DFT (r2SCAN) predicts that ScRh2Zn (space group P4/mmm) has a 3d orbital population per Sc atom (occupied states) of 1.9, a barycentre of the filled part of the Sc 3d band referenced to the Fermi energy of -2.69 eV, a 4d orbital population per Rh atom (occupied states) of 8.6, a barycentre of the filled part of the Rh 4d band referenced to the Fermi energy of -2.30 eV, a 3d orbital population per Zn atom (occupied states) of 10 and a barycentre of the filled part of the Zn 3d band referenced to the Fermi energy of -6.81 eV.
DFT (r2SCAN) gives Ga6IrRuBa2 (space group Fm-3m) a 4s orbital population per Ga atom (occupied states) of 1.3, a barycentre of the filled part of the Ga 4s band referenced to the Fermi energy of -6.71 eV, a 4p orbital population per Ga atom (occupied states) of 2.1 and a barycentre of the filled part of the Ga 4p band referenced to the Fermi energy of -3.18 eV.
DFT (r2SCAN) predicts that Al4Ba7Ge9 (space group Fmm2) has a 4p orbital population per Ge atom (occupied states) of 3.4 and a barycentre of the filled part of the Ge 4p band referenced to the Fermi energy of -2.41 eV.
DFT (r2SCAN) predicts that In2Pd2Mg (space group P-3m1) has a 4d orbital population per Pd atom (occupied states) of 9.5, a barycentre of the filled part of the Pd 4d band referenced to the Fermi energy of -3.18 eV, a 5s orbital population per In atom (occupied states) of 1.2, a barycentre of the filled part of the In 5s band referenced to the Fermi energy of -5.87 eV, a 5p orbital population per In atom (occupied states) of 2.2 and a barycentre of the filled part of the In 5p band referenced to the Fermi energy of -2.94 eV.
DFT (r2SCAN) gives AuCuPt2 (space group R-3m) a 5d orbital population per Pt atom (occupied states) of 9.1, a barycentre of the filled part of the Pt 5d band referenced to the Fermi energy of -3.09 eV, a 3d orbital population per Cu atom (occupied states) of 9.8, a barycentre of the filled part of the Cu 3d band referenced to the Fermi energy of -2.22 eV, a 5d orbital population per Au atom (occupied states) of 9.7 and a barycentre of the filled part of the Au 5d band referenced to the Fermi energy of -4.29 eV.
DFT (r2SCAN) predicts that Ru6Sr7O21 (space group R3) has a 4d orbital population per Ru atom (occupied states) of 5.7, a barycentre of the filled part of the Ru 4d band referenced to the Fermi energy of -4.74 eV, a 2p orbital population per O atom (occupied states) of 5.0 and a barycentre of the filled part of the O 2p band referenced to the Fermi energy of -3.99 eV.
DFT (r2SCAN) predicts that Ga2La3Ca (space group Pmc2_1) has a 5d orbital population per La atom (occupied states) of 2.3, a barycentre of the filled part of the La 5d band referenced to the Fermi energy of -1.48 eV, a 4f orbital population per La atom (occupied states) of 0.1, a barycentre of the filled part of the La 4f band referenced to the Fermi energy of -0.92 eV, a 4s orbital population per Ga atom (occupied states) of 1.2 and a barycentre of the filled part of the Ga 4s band referenced to the Fermi energy of -5.83 eV.
DFT (r2SCAN) predicts that In2Nd2BaO7 (space group P4_2/mnm) has a 5p orbital population per In atom (occupied states) of 0.7, an indium 5p band centre (filled states only, valence band top at zero) of -2.95 eV, a 2p orbital population per O atom (occupied states) of 5.0 and an oxygen 2p band centre (filled states only, valence band top at zero) of -1.65 eV.
DFT (r2SCAN) gives RhCoSi (space group Cmcm) a 3d orbital population per Co atom (occupied states) of 7.8, a barycentre of the filled part of the Co 3d band referenced to the Fermi energy of -2.58 eV, a 4d orbital population per Rh atom (occupied states) of 8.4, a barycentre of the filled part of the Rh 4d band referenced to the Fermi energy of -3.35 eV, a 3p orbital population per Si atom (occupied states) of 2.9 and a barycentre of the filled part of the Si 3p band referenced to the Fermi energy of -4.99 eV.
DFT (r2SCAN) predicts that Nb3TaS6 (space group P6_322) has a 5d orbital population per Ta atom (occupied states) of 3.9, a 4d orbital population per Nb atom (occupied states) of 4.2, a niobium 4d band centre (filled states only, valence band top at zero) of -3.58 eV, a 3p orbital population per S atom (occupied states) of 4.4 and a sulfur 3p band centre (filled states only, valence band top at zero) of -4.70 eV.
DFT (r2SCAN) predicts that L12 Mn3Sb (space group Pm-3m) has a 3d orbital population per Mn atom (occupied states) of 5.7, a barycentre of the filled part of the Mn 3d band referenced to the Fermi energy of -3.01 eV, a 5s orbital population per Sb atom (occupied states) of 1.7, a barycentre of the filled part of the Sb 5s band referenced to the Fermi energy of -10.61 eV, a 5p orbital population per Sb atom (occupied states) of 4.1 and a barycentre of the filled part of the Sb 5p band referenced to the Fermi energy of -4.40 eV.
r2SCAN+rVV10 predicts that AuNa6Br8 (space group I4/mmm) has a 5d orbital population per Au atom (occupied states) of 9.5, a gold 5d band centre (filled states only, valence band top at zero) of -3.34 eV, a 4p orbital population per Br atom (occupied states) of 5.6 and a bromine 4p band centre (filled states only, valence band top at zero) of -2.25 eV.
r2SCAN+rVV10 gives In2BiSbTe4 (space group P2/m) a 6s orbital population per Bi atom (occupied states) of 2.0, a barycentre of the filled part of the Bi 6s band referenced to the Fermi energy of -11.51 eV, a 6p orbital population per Bi atom (occupied states) of 2.7, a barycentre of the filled part of the Bi 6p band referenced to the Fermi energy of -4.00 eV, a 5s orbital population per In atom (occupied states) of 1.7 and a barycentre of the filled part of the In 5s band referenced to the Fermi energy of -4.38 eV.
DFT (r2SCAN) predicts that Zn5Zr6Mg (space group Immm) has a 4d orbital population per Zr atom (occupied states) of 3.5, a barycentre of the filled part of the Zr 4d band referenced to the Fermi energy of -1.61 eV, a 3d orbital population per Zn atom (occupied states) of 9.9 and a barycentre of the filled part of the Zn 3d band referenced to the Fermi energy of -7.21 eV.
DFT (r2SCAN) gives PdNiAs4 (space group P2_1/c) a 3d orbital population per Ni atom (occupied states) of 8.7, a barycentre of the filled part of the Ni 3d band referenced to the Fermi energy of -2.61 eV, a 4d orbital population per Pd atom (occupied states) of 8.9, a barycentre of the filled part of the Pd 4d band referenced to the Fermi energy of -4.02 eV, a 4s orbital population per As atom (occupied states) of 1.7 and a barycentre of the filled part of the As 4s band referenced to the Fermi energy of -10.94 eV.
DFT (r2SCAN) predicts that W3TeO12 (space group P1) has a 2p orbital population per O atom (occupied states) of 4.9 and an oxygen 2p band centre (filled states only, valence band top at zero) of -2.55 eV.
DFT (r2SCAN) gives V4GeC2S (space group P-6m2) a 3d orbital population per V atom (occupied states) of 3.9, a barycentre of the filled part of the V 3d band referenced to the Fermi energy of -3.04 eV, a 4s orbital population per Ge atom (occupied states) of 1.5, a barycentre of the filled part of the Ge 4s band referenced to the Fermi energy of -9.07 eV, a 4p orbital population per Ge atom (occupied states) of 2.9 and a barycentre of the filled part of the Ge 4p band referenced to the Fermi energy of -3.68 eV.
r2SCAN+rVV10 predicts that As8Te9 (space group R-3m) has a 5p orbital population per Te atom (occupied states) of 4.1 and a barycentre of the filled part of the Te 5p band referenced to the Fermi energy of -3.22 eV.
DFT (r2SCAN) predicts that Cu4Co3Hf2 (space group Fmmm) has a 5d orbital population per Hf atom (occupied states) of 3.3, a barycentre of the filled part of the Hf 5d band referenced to the Fermi energy of -2.82 eV, a 3d orbital population per Co atom (occupied states) of 7.8, a barycentre of the filled part of the Co 3d band referenced to the Fermi energy of -2.66 eV, a 3d orbital population per Cu atom (occupied states) of 9.7 and a barycentre of the filled part of the Cu 3d band referenced to the Fermi energy of -3.45 eV.
DFT (r2SCAN) gives GaScY (space group Pnma) a 4d orbital population per Y atom (occupied states) of 2.0, a barycentre of the filled part of the Y 4d band referenced to the Fermi energy of -1.29 eV, a 3d orbital population per Sc atom (occupied states) of 1.7, a barycentre of the filled part of the Sc 3d band referenced to the Fermi energy of -1.11 eV, a 4s orbital population per Ga atom (occupied states) of 1.2 and a barycentre of the filled part of the Ga 4s band referenced to the Fermi energy of -6.12 eV.
r2SCAN+U predicts that V4YCa3O12 (space group Pm) has a 4d orbital population per Y atom (occupied states) of 1.1, a barycentre of the filled part of the Y 4d band referenced to the Fermi energy of -4.98 eV, a 3d orbital population per V atom (occupied states) of 3.0, a barycentre of the filled part of the V 3d band referenced to the Fermi energy of -4.04 eV, a 2p orbital population per O atom (occupied states) of 5.0 and a barycentre of the filled part of the O 2p band referenced to the Fermi energy of -4.46 eV.
DFT (r2SCAN) gives Sn2La3Ca (space group Ibam) a 5p orbital population per Sn atom (occupied states) of 3.2 and a barycentre of the filled part of the Sn 5p band referenced to the Fermi energy of -1.60 eV.
DFT (r2SCAN) predicts that Mn7Co (space group Im-3m) has a 3d orbital population per Mn atom (occupied states) of 5.6, a barycentre of the filled part of the Mn 3d band referenced to the Fermi energy of -3.43 eV, a 3d orbital population per Co atom (occupied states) of 7.8 and a barycentre of the filled part of the Co 3d band referenced to the Fermi energy of -2.23 eV.
r2SCAN+U predicts that YbVAs2O8 (space group C2/m) has a 4s orbital population per As atom (occupied states) of 0.5, a barycentre of the filled part of the As 4s band referenced to the Fermi energy of -10.13 eV, a 4p orbital population per As atom (occupied states) of 1.2, a barycentre of the filled part of the As 4p band referenced to the Fermi energy of -6.51 eV, a 2p orbital population per O atom (occupied states) of 4.9 and a barycentre of the filled part of the O 2p band referenced to the Fermi energy of -4.22 eV.
DFT (r2SCAN) predicts that PtNbGe (space group Pnma) has a 4p orbital population per Ge atom (occupied states) of 2.9 and a barycentre of the filled part of the Ge 4p band referenced to the Fermi energy of -4.71 eV.
DFT (r2SCAN) predicts that Ru7La2B8 (space group P4_2/m) has a 2p orbital population per B atom (occupied states) of 2.4 and a barycentre of the filled part of the B 2p band referenced to the Fermi energy of -4.99 eV.
r2SCAN+rVV10 gives MoW3Se2S6 (space group P-6m2) a 5d orbital population per W atom (occupied states) of 4.9, a tungsten 5d band centre (filled states only, valence band top at zero) of -3.66 eV, a 4d orbital population per Mo atom (occupied states) of 5.1, a molybdenum 4d band centre (filled states only, valence band top at zero) of -3.85 eV, a 4p orbital population per Se atom (occupied states) of 4.2 and a selenium 4p band centre (filled states only, valence band top at zero) of -3.55 eV.
r2SCAN+rVV10 predicts that C12H9N3O2S (space group P-1) has a 2p orbital population per C atom (occupied states) of 2.6, a carbon 2p band centre (filled states only, valence band top at zero) of -5.62 eV, a 1s orbital population per H atom (occupied states) of 0.7, a hydrogen 1s band centre (filled states only, valence band top at zero) of -6.49 eV, a 2p orbital population per O atom (occupied states) of 4.3 and an oxygen 2p band centre (filled states only, valence band top at zero) of -6.10 eV.
DFT (r2SCAN) predicts that TiAg2GeO5 (space group Cmc2_1) has a 4p orbital population per Ge atom (occupied states) of 0.9, a germanium 4p band centre (filled states only, valence band top at zero) of -5.39 eV, a 2p orbital population per O atom (occupied states) of 5.0 and an oxygen 2p band centre (filled states only, valence band top at zero) of -3.40 eV.
DFT (r2SCAN) gives CePtAl (space group Pnma) a 3p orbital population per Al atom (occupied states) of 2.0 and a barycentre of the filled part of the Al 3p band referenced to the Fermi energy of -2.84 eV.
DFT (r2SCAN) predicts that Al2AgPr (space group R-3m) has a 5d orbital population per Pr atom (occupied states) of 2.4, a barycentre of the filled part of the Pr 5d band referenced to the Fermi energy of -1.83 eV, a 4d orbital population per Ag atom (occupied states) of 9.7, a barycentre of the filled part of the Ag 4d band referenced to the Fermi energy of -5.50 eV, a 3p orbital population per Al atom (occupied states) of 2.3 and a barycentre of the filled part of the Al 3p band referenced to the Fermi energy of -2.82 eV.
DFT (r2SCAN) predicts that In2GeS4 (space group Pnma) has a 5s orbital population per In atom (occupied states) of 0.9, an indium 5s band centre (filled states only, valence band top at zero) of -6.67 eV, a 5p orbital population per In atom (occupied states) of 1.5, a 4s orbital population per Ge atom (occupied states) of 1.8, a germanium 4s band centre (filled states only, valence band top at zero) of -6.47 eV and a 4p orbital population per Ge atom (occupied states) of 1.8.